Simulation summary

| Formula | Symmetry | Case | Method | Result |
|---|---|---|---|---|
| cubic magnesium peroxide | - | +0.5% biaxial strain in the (110) plane | PET-MAD-S 1.6 (machine-learned potential) | strain energy 0.401 meV/atom; ⟨σ∥⟩ (tension positive) 1.361 GPa |
| rhombohedral Co4GeSi3 | R3 | +1% biaxial strain in the (0001) plane, other dimensions held | MACE-MPA-0 (machine-learned potential) | strain energy 3.650 meV/atom; ⟨σ∥⟩ (tension positive) 5.079 GPa |
| tetragonal BaCaO4V | I4mm | +3% biaxial strain in the (100) plane, other dimensions held | PET-OMat-S (machine-learned potential) | strain energy 12.97 meV/atom; ⟨σ∥⟩ (tension positive) 4.494 GPa |
| hexagonal Co7Fe | P-6m2 | +0.8% biaxial strain in the (0001) plane | MEAM (force field) | strain energy 1.669 meV/atom; ⟨σ∥⟩ (tension positive) 2.943 GPa |
| Ba2SrTi3O9 | P4/mmm | -4.5% uniaxial strain along [100], other dimensions held | PET-OMat-S (machine-learned potential) | strain energy 27.18 meV/atom; uniaxial stress (+ tensile, − compressive) -16.27 GPa |
| orthorhombic Ag2W3 | Fmmm | +2.4% biaxial strain in the (100) plane, other dimensions held | PET-MAD-S 1.6 (machine-learned potential) | strain energy 20.75 meV/atom; ⟨σ∥⟩ (tension positive) 7.860 GPa |
| orthorhombic HfO6Sr2Ti | Pmm2 | -1.5% biaxial strain in the (001) plane | MACE-MPA-0 (machine-learned potential) | strain energy 6.096 meV/atom; ⟨σ∥⟩ (tension positive) -4.786 GPa |
| Cs2TlBiBr6 | Fm-3m | -0.75% biaxial strain in the (001) plane | GGA-PBE | strain energy 0.622 meV/atom; ⟨σ∥⟩ (tension positive) -0.277 GPa |